First-principles data

Within DFT-r2SCAN, ordered Hf0.75Zr0.25N [P6_3/mmc] is found to have a magnetic moment of 0.00 μB per atom.